crystal; space group; system; functional; remark; result
InP2O4Br; P4/mmm; -; DFT-PBEsol; -; lowest zone-center optical phonon frequency (negative if imaginary) -412.5 cm-1
1T-hafnium(IV) telluride; P-3m1; at 0.5 GPa; rVV10; -; "mean density of states in a window of roughly ±0.2 eV centred on EF 0.272 states/eV per atom; mean carrier speed at the Fermi energy 4.006 10⁵ m/s"
BaHfSiO5; C2/c; -; DFT-r2SCAN; -; V/N 14.2 Å³ per atom
Ag3NiCu2Sn2; Amm2; -; DFT-HSE06; -; V/N 16.5 Å³ per atom
CaMg3Bi2N6; P1; -; DFT-PBEsol; doubtful; static k value 12.7
ZrTaTiSi6; P2; -; SCAN; -; enthalpy of formation -0.46 eV atom⁻¹
Sn2Si3Se6; C2; -; DFT-PBEsol; -; mean density of states in a window of roughly ±0.4 eV centred on EF 0.310 states/eV per atom
MgCdSeS; Pc; -; DFT-r2SCAN; -; static k value 9.1
ZrTiPd; I4mm; -; DFT-r2SCAN; -; "(ρλ)_ab 12.19 10⁻¹⁶ Ω m²; ρλ figure of merit for c-axis transport 13.62 10⁻¹⁶ Ω m²"
Zr2TiAu; P4/mmm; +1.6% biaxial strain in the (100) plane; PET-OMat-S (machine-learned potential); -; V/N 20.5 Å³ per atom
Hf4ZnAlO2; P-6m2; -; HISS+SOC; -; calculated VBM–CBM gap 0.00 eV
Zr3S5Te; P3m1; -; r²SCAN+D3(BJ); -; "a-axis lattice constant 3.716 Å; lattice parameter c 18.08 Å; calculated density 4.314 g/cc; nearest-neighbor distance averaged over all atoms 2.599 Å; shortest Te nearest-neighbour distance 2.897 Å; d_max from Te to its first coordination shell 2.897 Å"
monoclinic AlNbO4; C2/m; -1% biaxial strain in the (001) plane; DFT-PBEsol; without LO-TO splitting; maximum zone-center phonon frequency (no LO-TO splitting) 923 cm-1
Zn4Hg2Se4TeS; Cm; -; DFT-r2SCAN; -; lowest zone-center optical phonon frequency (negative if imaginary) 15.83 cm-1
SrAg2S2; I4_1/amd; -; DFT-PBEsol; -; "reciprocal of the direction-averaged inverse hole effective mass 0.407 m_e; G_Hill 17.31 GPa; E_Hill 45.95 GPa; c11 70.83 GPa; c12 14.64 GPa"
HgZn3S2Te2; R3m; -; r²SCAN+rVV10; -; enthalpy of formation -0.56 eV atom⁻¹